Simulation summary

| Formula | Symmetry | System | Theory | Remark | Result |
|---|---|---|---|---|---|
| monoclinic ZrO$_2$ | P2$_1$/c | Mg$_\text{Zr}$-Ge$_\text{Zr}$ pair, charge -1, spin 1/2, about C1 symmetry, nucleus: O with 3 Zr at 2.12 to 2.16 Å and 1 O at 2.14 Å, 2.14 Å from the atom with the most spin | r2SCAN on HSE06 geometries | this charge is never the stable one | e²qQ/h for ¹⁷O -5.39 MHz; atomic spin population (Voronoi partitioning) 0.404 electrons |
| alpha-Al$_2$O$_3$ | R$\bar{3}$c | Ca$_\text{Al}$ defect, charge +2, spin 3/2, about C3 symmetry, nucleus: O with 4 Al at 1.88 to 2.13 Å and 1 O at 2.14 Å, with the most spin, mean of 3 alike | r2SCAN on HSE06 geometries | the ground state is unsure | e²qQ/h for ¹⁷O -7.09 MHz; atomic spin population (Voronoi partitioning) 0.422 electrons |
| ordered Hf$_{0.5}$Zr$_{0.5}$O$_2$ | Pc | Y$_\text{Hf}$-F$_\text{O}$ pair, polar orthorhombic phase, Hf and Zr in alternate (001) planes, charge +1, spin 1/2, on the O site with 2 Hf and 1 Zr at a mean 2.11 Å, about C1 symmetry, nucleus: O with 2 Zr at 2.12 to 2.17 Å, 1 O at 2.35 Å and 1 Y at 2.35 Å, with the most spin | r2SCAN on HSE06 geometries | a lower, rearranged state exists | e²qQ/h for ¹⁷O -8.99 MHz; atomic spin population (Voronoi partitioning) 0.552 electrons |
| monoclinic HfO$_2$ | P2$_1$/c | Va$_\text{O}$-Nb$_\text{Hf}$ pair, charge -2, spin 1/2, on the O site with 4 Hf at a mean 2.20 Å, about C1 symmetry, nucleus: O with 2 Hf at 2.01 to 2.02 Å and 1 Nb at 2.08 Å, 2.08 Å from the atom with the most spin | PBEsol on HSE06 geometries | the sign means little, as η is near 1 | e²qQ/h for ¹⁷O -0.97 MHz |
| alpha-quartz SiO$_2$ | - | Cu$_\text{i}$-Zr$_\text{Si}$ pair, charge 0, spin 1/2, about C1 symmetry, nucleus: O with 1 Si at 1.59 Å and 1 Zr at 2.00 Å, 2.44 Å from the atom with the most spin | r2SCAN on HSE06 geometries | this charge is never the stable one | e²qQ/h for ¹⁷O -2.35 MHz; atomic spin population (Voronoi partitioning) 0.111 electrons |
| periclase (MgO) | - | Ag$_\text{Mg}$ defect, charge +1, spin 1, about Oh symmetry, nucleus: O with 5 Mg at 2.11 to 2.13 Å and 1 Ag at 2.15 Å, 2.15 Å from the atom with the most spin, mean of 6 alike | r2SCAN on HSE06 geometries | - | e²qQ/h for ¹⁷O -4.50 MHz; atomic spin population (Voronoi partitioning) 0.188 electrons |
| beta-Ga2O3 | C2/m | C on O's site next to Zn on Ga's site, charge 0, spin 1/2, on the Ga site with 4 O at a mean 1.84 Å and the O site with 3 Ga at a mean 1.87 Å, about C1 symmetry, nucleus: O with 1 C at 1.46 Å and 2 Ga at 2.00 Å, 1.46 Å from the atom with the most spin | r2SCAN on HSE06 geometries | - | e²qQ/h for ¹⁷O -7.00 MHz; atomic spin population (Voronoi partitioning) 0.061 electrons |